crystal & symmetry & case & measured & theory & remark & specific surface energy [J/m2] \\
\hline
wurtzite AlN & P63mc & (10-10) surface, 13.5 Å film & - & PBE & doubtful: it includes the strain energy of another functional's geometry & 2.20 \\
ZrTiN₂ (010) surface & Pmmn, no. 59 & 4.5 Å thick & - & optB86b-vdW & doubtful: it includes the strain energy of another functional's geometry & 1.71 \\
Zr₂BC (101̄0) surface & R3̄m, no. 166 & 3.9 Å thick & - & PET-OMat-S (machine-learned potential) & - & 2.52 \\
Ba₂SrPt₃Sb₃ (101̄0) surface & R32, no. 155 & 6.8 Å thick & - & PBEsol & - & 0.77 \\
zinc blende cadmium oxide (110) surface & - & 7.1 Å thick & CdO (Fm-3m): mean surface energy 0.5 J/m² (rough surface enthalpy from heat of dissolution of powder, heat of solution calorimetry) & MACE-MPA-0 (machine-learned potential) & - & 0.71 \\
Ba₂LaTaO₆ (010) surface & C2/m, no. 12 & 6.1 Å thick & - & SevenNet-l3i5 (machine-learned potential) & - & 0.84 \\
CoNi3B2 & Fmm2 & (110) surface, 5.4 Å film & - & MACE-MPA-0 (machine-learned potential) & - & 2.79 \\
rhodium ditelluride (001) surface & Pa3̄, no. 205 & 6.4 Å thick & - & PBEsol & - & 0.65 \\
CaF2-type nickel disilicide (111) surface & - & 6.2 Å thick & - & PET-OMat-S (machine-learned potential) & - & 1.14 \\
Ge2SiC & P3m1 & (11-20) surface, 7.2 Å film & - & PET-MAD-S 1.6 (machine-learned potential) & - & 0.89 \\
InAlP₂ (010) surface & Cm, no. 8 & 4.0 Å thick & - & PBEsol & - & 0.65 \\
TiNbSi₄ (110) surface & F222, no. 22 & 4.2 Å thick & - & PBE & - & 1.90 \\
orthorhombic ruthenium diboride (100) surface & - & 5.7 Å thick & - & PBEsol & - & 2.88 \\
ferroelectric lithium niobate (112̄0) surface & R3c, no. 161 & 5.2 Å thick & - & MACE-MPA-0 (machine-learned potential) & - & 0.84 \\
Hf₃NbN₄ (100) surface & C2/m, no. 12 & 5.2 Å thick & - & PBE & - & 2.77 \\
GaAl2N2As & I-4m2 & (100) surface, 6.8 Å film & - & r2SCAN & doubtful: it includes the strain energy of another functional's geometry & 0.95 \\